First-principles data

| formula | symmetry | case | theory | remark | theoretical E_g [eV] | observed |
|---|---|---|---|---|---|---|
| YWN3 | R3c | - | DSH+SOC | - | 2.32 | - |
| V2Mo3 | R-3m | - | r2SCAN+SOC | - | 0.00 | - |
| Mg2YNbO6 | R3 | - | DFT-r2SCAN | - | 4.28 | - |
| Ag2ScF5 | Immm | - | rev-vdW-DF2 | - | 1.49 | - |
| Ga3AlN4 | R3m | - | HISS | - | 4.48 | Al0.25Ga0.75N (alloy, amorphous): optical gap 4.1 eV (film, from transmission cutoff near 300 nm, UV-visible transmission) |
| alpha-bismuth telluride | - | - | RS-DDH | - | 0.64 | band gap 0.13 eV (tetradymite-type, 300 K) |
| RuAuF6 | R-3 | - | DFT-r2SCAN | not the ground state | 0.34 | - |
| Ag2HgGeTe4 | I-42m | - | TASK | doubtful: so small a gap may close between the k-points | 0.04 | - |
| MgHgTe2 | Pmn21 | using the MgCdTe2 cell parameters | DFT-HSE06 | - | 1.30 | - |
| CaSn2Br6 | R-3m | using the CaPb2Br6 cell parameters | DFT (LDA) | - | 1.87 | - |
| stannite Cu2ZnSiTe4 | I-42m | at p = 3 GPa | GW (G0W0@HSE06) | - | 1.19 | Cu2ZnSiTe4 (tetragonal, I-42m) at ambient pressure: band gap 1.47 eV |
| CsTl2NbSe4 | I-42m | on the lattice of RbTl2NbSe4 | DD-RSH-CAM | - | 3.02 | - |
| HfPtZn | P-62m | - | rSCAN | - | 0.00 | - |
| Pt2ZnAl | P4/mmm | - | optB88-vdW | - | 0.00 | - |
| LaAu2Ge2 | I4/mmm | - | DFT-HSE06 | - | 0.00 | - |
| silica | Ibam | biaxial ε_∥ = -2.4%, (010) plane | DFT-HSE06 | - | 7.71 | unstrained SiO2 (quartz, P3121): band gap 9.0 eV (approximate) |
| BeMg4SSe4 | R3m | - | DFT-HSE06 | - | 3.58 | - |
| Ba2Sb | I4/mmm | -0.5% uniaxial strain along [110] | rMGGAC | - | 0.00 | - |
| AlB2N3 | P63mc | biaxial ε_∥ = -1%, (0001) plane | DFT-HSE06 | - | 5.07 | - |
| ScAlN2 | P-4m2 | -2% biaxial strain in the (001) plane | WC | - | 2.13 | - |
| TaNb3 | P4/nmm | - | optB86b-vdW | - | 0.00 | - |
| RbK2Cu3AsP | R3m | - | OFR2 | - | 1.25 | - |
| In3AlN3As | Pm | - | DFT-r2SCAN | - | 0.00 | - |
| VTa | Cmmm | on the lattice of VMo | DFT-HSE06 | - | 0.00 | - |
| Ca2MgO3 | Immm | - | DFT-r2SCAN | - | 4.73 | - |
| CsBrF2 | C2/m | - | r2SCANh | - | 4.68 | - |
| chalcopyrite AgFeSe2 | - | - | r2SCAN+rVV10 | - | 0.65 | band gap 0.23 eV (chalcopyrite) |
| Au2Ag8InSn | Cm | - | DFT-HSE06 | - | 0.00 | - |
| Pb3Sn2Se4Te | R3m | +4.5% shear deformation between [0001] and [1-100] | DFT-HSE06 | - | 0.45 | - |
| GaAl2BAs4 | R3m | - | DD-RSH-CAM | - | 1.08 | - |
| Zn3Se2Te | Imm2 | - | rSCAN | - | 1.55 | - |
| Na3HF2 | Immm | -0.8% uniaxial deformation along [001] | r2SCAN+D3(BJ) | - | 5.21 | - |